DFT results

Compound  Space group  System  Functional  Remark  Result
baddeleyite-type hafnium(IV) oxide  -  Cr_Hf, total spin moment of 3 μB in the -1 charge state and 4 μB in the -2 charge state  HISS + one-dimensional multiphonon theory with HSE06 coupling  one vibration describes it poorly; other routes probably dominate; such values missed their lab check badly, and real capture can be far faster  electron capture cross-section σn at room temperature via direct multiphonon emission, defect charge q = -1 before capture 1.1e-17 cm²
gallium mononitride  -  Ge_N, total spin moment of 2 μB in the +3 charge state and 3 μB in the +2 charge state  HISS + one-dimensional multiphonon theory with HSE06 coupling  one charge is never the lowest (negative U); the same atoms are lower as another defect; the spin is unsure; a lower electronic state was found; one vibration describes it poorly; the repulsion is overstated; such values missed their lab check badly, and real capture can be far faster  direct nonradiative multiphonon hole capture cross section at room temperature, initial charge state +2 6.3e-22 cm²
4H-SiC  P63mc  Pt on Si's site, on the hexagonal site of Si, net spin 3 μB at charge -1 and 2 μB at charge -2  HSE06 + one-dimensional multiphonon theory  from an extrapolated curve; such values missed their lab check badly, and real capture can be far faster  electron capture cross-section σn at room temperature via direct multiphonon emission, defect charge q = -1 before capture 3e-17 cm²; electron capture cross-section σn at 150 K via direct multiphonon emission, defect charge q = -1 before capture 7.5e-18 cm²; electron capture cross-section σn at 450 K via direct multiphonon emission, defect charge q = -1 before capture 5.9e-17 cm²; direct multiphonon electron capture coefficient at room temperature for the defect in charge state -1 5.9e-10 cm³/s; Eσ for electron capture near 300 K, initial charge state q = -1 0.05 eV
beta-trisilicon tetranitride  -  Rh_Si, total spin moment of 1 μB in the 0 charge state and 2 μB in the -1 charge state  HSE06 + one-dimensional multiphonon theory  from an extrapolated curve; other routes probably dominate; such values missed their lab check badly, and real capture can be far faster  direct nonradiative multiphonon hole capture cross section at room temperature, initial charge state -1 7.5e-19 cm²; direct nonradiative multiphonon hole capture cross section at T = 150 K, initial charge state -1 7.4e-19 cm²; direct nonradiative multiphonon hole capture cross section at T = 450 K, initial charge state -1 1.4e-18 cm²; Cp (300 K, direct multiphonon capture, defect charge q = -1 before capture) 8.7e-12 cm³/s; thermal activation energy of σp near 300 K, hole capture by the defect in charge state -1 0.02 eV